| crystal | space group | system | method | remark | result | lab value |
|---|---|---|---|---|---|---|
| chalcopyrite CdSnP2 | I-42d | - | r2SCAN meta-GGA | - | ρ 4.765 g cm⁻³; mean NN distance 2.537 Å; length of lattice vector a 5.934 Å; c-axis length 11.60 Å; ⟨d⟩ from the Sn site to its 4 NNs 2.522 Å | density = 4.853 g/cm³ (chalcopyrite, X-ray), a = 5.9 Å |
| RbCl | Pm-3m | +1% biaxial strain in the (110) plane, other dimensions held | DFT (PBEsol) | - | E_strain 0.641 meV per atom; mean in-plane normal stress in the tension-positive convention 0.449 GPa | - |
| ordered Ga1.5Al0.5O3 | R3 | - | r2SCAN meta-GGA | - | volume 9.3 A^3/atom | - |
| CsCl-type RuZr | - | - | DFT-LDA | without LO-TO splitting | ω_max(Γ) 199 cm⁻¹ | - |
| ordered Hg0.25Mg0.75S0.5Se0.5 | P3m1 | - | GW (G0W0@PBE) | - | calculated minimum direct band gap 1.929 eV | - |
| Cs2S | P63/mmc | - | DFT (PBEsol) | - | K0 19 GPa | Cs2S (Pnma): bulk modulus = 6.7 GPa |
| Si2CGe | P-4m2 | +1% uniaxial strain along [110] | DFT (PBEsol) | - | N(E) within ~0.2 eV of EF 0.109 states/eV per atom; E_strain 0.692 meV per atom; uniaxial stress (tension positive) 1.632 GPa | - |
| PbTaSbO6 | F-43m | - | SevenNet-0+D3(BJ) (machine-learned potential) | - | volume 13.9 A^3/atom | - |